First-principles data

r2SCAN meta-GGA predicts that LaPd4In3 (R-3m) has a real part of the dielectric function at 633 nm of -9.1 and an imaginary part of the dielectric function at 633 nm of 7.6.
r2SCAN+rVV10 predicts that RbLiBaCl₄ (#11) has a magnitude of C_Q(Li) of 0.037 MHz, a highest Li NQR frequency of 0.020 MHz, a V_zz(Ba) of -6.93 ×10²¹ V/m², a Ba quadrupolar asymmetry parameter η_Q of 0.45, a magnitude of C_Q(Ba) of 39.5 MHz and a highest Ba NQR frequency of 20.4 MHz.
r2SCAN+rVV10 predicts that C₁₁H₁₆Cl₂CuN₄ (#2) has a B/G of 2.94, a P-wave velocity V_P of 4.20 km/s, a transverse speed of sound of 2.03 km/s, a Debye velocity of 2.28 km/s, a Debye temperature T_D of 322 K and a minimum lattice thermal conductivity of 1.0 W/(m·K).
r2SCAN meta-GGA gives Y₂PtSi₃ (#191) an yttrium 4d density of states at the Fermi energy per eV per yttrium atom of 0.63, a platinum 5d density of states at the Fermi energy per eV per platinum atom of 0.20 and a silicon 3p density of states at the Fermi energy per eV per silicon atom of 0.14.